DFT results

According to hybrid DFT (HSE06), MgFePt6 (P4/mmm) has a calculated VBM–CBM gap of 0.0 eV.
At the hybrid DFT (HSE06) level, Cs2KLuAs2 (Ibam) shows a calculated VBM–CBM gap of 1.8 eV.
At the DFT (r2SCAN) level, Y2Ir3Cu (R-3m) shows a calculated VBM–CBM gap of 0.0 eV.
At the hybrid DFT (HSE06) level, Ba3N2 (barium nitride) (P-3m1) shows a calculated VBM–CBM gap of 0.0 eV.
At the DFT (r2SCAN) level, LaFeCoC2 (I-4m2) shows a calculated VBM–CBM gap of 0.0 eV.
According to DFT (r2SCAN), Ba2Ga2Ge2P (C2/m) has a calculated VBM–CBM gap of 0.0 eV.
According to hybrid DFT (HSE06), ZrV2F8 (C2/m) has a calculated VBM–CBM gap of 3.0 eV.
According to hybrid DFT (HSE06), ScPuCl6 (C2/m) has a calculated VBM–CBM gap of 3.5 eV.
At the hybrid DFT (HSE06) level, C4H6N6O (Cc) shows a calculated VBM–CBM gap of 5.4 eV.
At the r2SCAN+U level, SmFeGe2O7 (P21/c) (remark: 4f levels left out) shows a calculated VBM–CBM gap of 2.9 eV.
According to DFT (r2SCAN), Tl2PbCr2O8 (R-3m) has a calculated VBM–CBM gap of 2.3 eV.
According to hybrid DFT (HSE06), Tl2HfI2Br4 (C2/m) has a calculated VBM–CBM gap of 3.5 eV.